Calculated properties

Compound; System; Theory; Shortest O-Cu bond length between adsorbate and surface [Å]
SiMe3(OH) adsorbed on bare Cu(111); coverage 1.14 per nm², intact; rev-vdW-DF2; 2.22